DFT results

LDA run on Hf2SSe3 [Cm, no. 8] finished: hole eff. mass (directional harmonic avg.) = 0.247 m₀
PBEsol run on HfTi3O8 [C222, no. 21], at 12 GPa (remark: doubtful) finished: hole eff. mass (directional harmonic avg.) = 1.894 m₀
PW91 run on Sc2InGaO6 [R3, no. 146], (0001) in-plane biaxial strain of +1.5% (remark: doubtful) finished: hole eff. mass (directional harmonic avg.) = 2.721 m₀
rev-vdW-DF2 run on ScGe2SbTe5 [P3m1], +1% biaxial strain in the (0001) plane finished: hole eff. mass (directional harmonic avg.) = 0.128 m₀, energy relative to the unstrained structure = 1.380 meV/atom, average of the two in-plane principal stresses (tension taken as positive) = 0.788 GPa